We ran PBE+D3(BJ) on yttrium oxyiodide (P4/nmm) and found that its lowest zone-center optical phonon frequency (negative if imaginary) is 55.23 cm⁻¹, its average electronic part of the relative permittivity is 4.938, its static refractive index n(0) averaged over directions is 2.222 and its refractive index difference ne − no is -0.190.
We ran DFT (r2SCAN) on LaLuAl2O6 (R32) (remark: doubtful) and found that its direction-averaged hole mass mh (harmonic mean) is 0.982 m₀.
When BiFePbO5 (C2/m) is calculated with PBE+U, the atomic volume is 15 Å³/atom.
We ran WC on Hf2TiN3 (C2/m) (-3% axial strain along [001] at fixed cross-section) and found that its DOS within ~0.4 eV of EF is 0.328 states/eV per atom, its energy difference ΔE with respect to the unstrained lattice is 16.04 meV atom⁻¹ and its σ (uniaxial, tension positive) is -16.41 GPa.